Computed values

compound; case; method; remark; result
bare (100) face of TiN; "(2,4-dimethylpentadienyl)(ethylcyclopentadienyl)ruthenium adsorbed on a full inhibitor layer of aniline (bound by aniline → C6H6N* + ½ H2; 4.5 per nm²), supercell area 1.78 nm², p_gas = 10 Pa"; transition-state theory on rev-vdW-DF2//r2SCAN+rVV10; "not checked against measurements; its electronic state is in doubt; with estimated vibrations"; log10 of the equilibrium site occupancy (fraction of sites) by the intact molecule at 250 °C, neglecting reactions -11.3
a-Al2O3 (7.2 OH/nm²); 1,2-ethanedithiol adsorbed, supercell area 1.11 nm², p_gas = 10 Pa; transition-state theory on rev-vdW-DF2//r2SCAN+rVV10; "not checked against measurements; one patch of a glass that a learned potential made; the slab has a lower form"; log10 of the equilibrium site occupancy (fraction of sites) by the intact molecule at 250 °C, neglecting reactions -5.2
amorphous Si3N4 with 4.3 NH2 and 4.3 NH per nm²; bis(cyclopentadienyl)cobalt adsorbed, 1.16 nm² cell, gas at 10 Pa; transition-state theory on optB88-vdW//r2SCAN+rVV10; "not checked against measurements; one patch of a glass that a learned potential made; the slab has a lower form"; log10 of the equilibrium site occupancy (fraction of sites) by the intact molecule at 250 °C, neglecting reactions -5.8
bare W(110); "tricarbonyl(cycloheptatriene)molybdenum adsorbed on a full inhibitor layer of trimethoxy(propyl)silane (bound by Si(nPr)(OMe)3 → SiC5H13O2* + CH2O* + ½ H2; 2.0 per nm²), 1.48 nm² cell, gas at 10 Pa"; transition-state theory on r2SCAN+rVV10; "not checked against measurements; with estimated vibrations"; log10 of the equilibrium site occupancy (fraction of sites) by the intact molecule at 250 °C, neglecting reactions -6.4
bare Mo(110); "MoO2Cl2 adsorbed on a full inhibitor layer of butylamine (bound by BuNH2 → C4H10N* + ½ H2; 5.9 per nm²), less one molecule per cell,, 1.54 nm² cell, gas at 10 Pa"; transition-state theory on rev-vdW-DF2//r2SCAN+rVV10; "not checked against measurements; it binds more strongly between the inhibitors; the adsorbed precursor is ionized, so this holds only at about one per cell; with estimated vibrations"; log10 of the equilibrium site occupancy (fraction of sites) by the intact molecule at 400 °C, neglecting reactions -7.2
SiOCH, modeled as methylated amorphous SiO2 with 2.8 Si-CH3 and 1.4 OH per nm²; hexanethiol adsorbed, supercell area 1.45 nm², p_gas = 10 Pa; transition-state theory on rev-vdW-DF2//r2SCAN+rVV10; "not checked against measurements; one patch of a glass that a learned potential made; the slab may have a lower form"; log10 of the equilibrium site occupancy (fraction of sites) by the intact molecule at 250 °C, neglecting reactions -6.6
Cu2O(100) with 5.6 bridging OH per nm² (a model of copper's native oxide), carrying the product of RuCp2 → C10H9Ru* + H* (by C-H scission, and then H2O leaves to the gas, taking the surface's OH with it); H2 adsorbed, supercell area 1.43 nm², p_gas = 10 Pa; transition-state theory on r2SCAN+rVV10; "not checked against measurements; the precursor's own reaction is doubtful"; log10 of the equilibrium site occupancy (fraction of sites) by the intact molecule at 250 °C, neglecting reactions -7.5
Cu (111), bare; "tricarbonyl(trimethylenemethane)ruthenium adsorbed on a full inhibitor layer of hexanethiol (bound by HexSH → C6H13S* + ½ H2; 6.1 per nm²), supercell area 1.48 nm², p_gas = 10 Pa"; transition-state theory on rev-vdW-DF2//r2SCAN+rVV10; "not checked against measurements; with estimated vibrations"; log10 of the equilibrium site occupancy (fraction of sites) by the intact molecule at 250 °C, neglecting reactions -12.3
hydroxylated m-ZrO2(-111) with 4.5 × 10¹⁴ bridging OH/cm²; "H2 adsorbed on a full inhibitor layer of acetylacetone (enol) (bound by Hacac + OH* → C5H7O2* + H2O; 3.0 per nm²), supercell area 1.33 nm², p_gas = 10 Pa"; transition-state theory on ωB97M-V//r2SCAN+rVV10; r2SCAN+rVV10 missed its lab check on layers' densities and losses; log10 of the equilibrium site occupancy (fraction of sites) by the intact molecule at 250 °C, neglecting reactions -8.5
bare Ru(0001); "tricarbonyl(2,3-dimethylbutadiene)ruthenium adsorbed on a full inhibitor layer of acetic acid (bound by AcOH → C2H3O2* + ½ H2; 7.6 per nm²), less one molecule per cell,, 1.57 nm² cell, gas at 10 Pa"; transition-state theory on rev-vdW-DF2//r2SCAN+rVV10; "not checked against measurements; with estimated vibrations"; log10 of the equilibrium site occupancy (fraction of sites) by the intact molecule at 250 °C, neglecting reactions -11.8
amorphous HfO2 with 6.7 F per nm²; MoF6 adsorbed, 1.19 nm² cell, gas at 10 Pa; transition-state theory on ωB97M-V//r2SCAN+rVV10; "not checked against measurements; includes a rearrangement of the surface; one patch of a glass that a learned potential made; the slab has a lower form"; log10 of the equilibrium site occupancy (fraction of sites) by the intact molecule at 250 °C, neglecting reactions 0.0
AlN(0001) with θ(NH2) = 0.75 and θ(NH3) = 0.25 per top-layer Al atom; aniline adsorbed, supercell area 1.00 nm², p_gas = 10 Pa; transition-state theory on rev-vdW-DF2//r2SCAN+rVV10; "not checked against measurements; the polar slab has an unscreened field"; log10 of the equilibrium site occupancy (fraction of sites) by the intact molecule at 250 °C, neglecting reactions -7.9
amorphous Si2N2O with surface coverages of 1.7 nm⁻² for NH2, 3.4 nm⁻² for OH and 3.4 nm⁻² for NH; (tert-butyl)phosphine adsorbed, supercell area 1.18 nm², p_gas = 10 Pa; transition-state theory on rev-vdW-DF2//r2SCAN+rVV10; "not checked against measurements; one patch of a glass that a learned potential made; the slab has a lower form"; log10 of the equilibrium site occupancy (fraction of sites) by the intact molecule at 250 °C, neglecting reactions -8.2
a-MoO3 with 4.1 OH/nm² (Mo native oxide model); bis(acetylacetonato)dioxomolybdenum adsorbed, supercell area 1.46 nm², p_gas = 10 Pa; transition-state theory on ωB97M-V//r2SCAN+rVV10; "not checked against measurements; one patch of a glass that a learned potential made"; log10 of the equilibrium site occupancy (fraction of sites) by the intact molecule at 250 °C, neglecting reactions -0.6
a-Ta2O5 (4.7 OH/nm²); MoOCl4 adsorbed, supercell area 1.27 nm², p_gas = 10 Pa; transition-state theory on optB88-vdW//r2SCAN+rVV10; "not checked against measurements; includes a surface proton's move; one patch of a glass that a learned potential made; the slab has a lower form"; log10 of the equilibrium site occupancy (fraction of sites) by the intact molecule at 250 °C, neglecting reactions 0.0
Co (0001), bare; "HfCl4 adsorbed on a full inhibitor layer of 3-hexyne (bound by hexyne → C6H9* + ½ H2; 3.4 per nm²), supercell area 1.47 nm², p_gas = 10 Pa"; transition-state theory on r2SCAN+rVV10; "not checked against measurements; with estimated vibrations"; log10 of the equilibrium site occupancy (fraction of sites) by the intact molecule at 250 °C, neglecting reactions -9.4